Simulation summary

When Rb$_2$NaNpO$_4$ (P2/m) is calculated with r2SCAN+U, the net moment is 0.25 μB/atom.

When Rb6Au2O (P21/c) is calculated with r²SCAN, the net moment is 0.04 μB/atom.

When NbV$_2$Ga$_2$ (C2/m) is calculated with r²SCAN, the net moment is 0.00 μB/atom.

We ran r²SCAN on CaMgNi$_{10}$ (Pmmm) and found that its net moment is 0.44 μB/atom.